Computed values

Task: estimate the r2SCAN meta-GGA result for Sᵢ in cubic Ti₃Ga₂N [P4₁32].
Answer: change in total magnetization of the cell upon insertion of one S atom 0.00 μB

Q: What does r2SCAN meta-GGA give for Sr3Al2O6 [I4/mmm]?
A: The conduction-band effective mass is 0.68 m_0.

Task: estimate the r²SCAN+U result for trigonal ScCrTeO₆ [P3̄1c].
Answer: ΔG_OH* 0.66 eV, overpotential for water oxidation to O₂ 0.90 V, ΔG_O* − ΔG_OH* 0.96 eV and absolute deviation of the OH* → O* reaction free energy from 1.6 eV 0.64 eV

Task: estimate the r²SCAN+rVV10 result for the (112̄2) surface plane of trigonal YTiSbO₆ [P312].
Answer: surface energy σ 1.3 J m⁻²

Task: estimate the r2SCAN meta-GGA result for the (112̄1) surface plane of trigonal Zr₂O [P312].
Answer: surface energy σ 1.8 J m⁻²

Task: estimate the r2SCAN meta-GGA result for monoclinic AlV₃O₉ [C2/c].
Answer: formation energy per atom -2.7 eV/atom

Task: estimate the r2SCAN meta-GGA result for triclinic Sr₄RhSn₁₁O₁₆ [P1].
Answer: density ρ 5.78 g/cm^3, energy above the convex hull of competing phases 208 meV/atom and E_coh per atom 4.67 eV/atom

Q: What does r²SCAN+rVV10 give for SrAu2 [Imma]?
A: The Wulff shape elongation is 1, the flatness of the Wulff construction is 1.24, the Wulff area ratio A_{hkl}/A_total for the dominant form is 48 %, the weighted surface energy of the Wulff shape is 0.869 J m⁻², the E_form (5 nm NP) is -0.587 eV/atom and the Wadell sphericity of the Wulff polyhedron is 0.93.

Task: estimate the PBE0 result for tetragonal TlAg₇Au₈F₃₂ [I422].
Answer: computed Eg 4.3 eV

Task: estimate the G0W0 with spin-orbit coupling result for pyroxene-type BiGaO₃.
Answer: computed Eg 3.3 eV

Q: What does r²SCAN+rVV10 give for tetragonal AgIn₃P₂Se₂ [P4̄m2]?
A: The computed Eg is 0.4 eV.

Q: What does HSE06 with spin-orbit coupling where it matters, at 300 K give for ZnSnSbAs [Cc]?
A: The hole density-of-states effective mass (HSE06) is 0.22 m_0.

Q: What does r²SCAN with spin-orbit coupling give for In3AsP2 [Cc]?
A: The linear-in-k spin-splitting parameter of the conduction band edge from r²SCAN is 0.01 eV Å, the relative weight of the Rashba component in the r2SCAN conduction-band-edge spin texture is 0.00 % and the valence-band-edge valley splitting calculated with r²SCAN is 0.000 meV.

Q: What does r2SCAN meta-GGA give for the (100) surface of U3Ge [Pm-3m]?
A: The surface energy σ is 1.6 J m⁻².

Q: What does r2SCAN meta-GGA give for ZrTa2C2 [R-3m]?
A: The V/N is 14 Å³/atom.

Task: estimate the an optimally tuned hybrid (PBE-based) result for tetragonal ordered Ta₀.₅Nb₀.₅O₂ [I4₁/a].
Answer: tuned short-range exact-exchange admixture 14.7 % and quadratic spread of the Wannier function used to tune the functional 4.83 Å²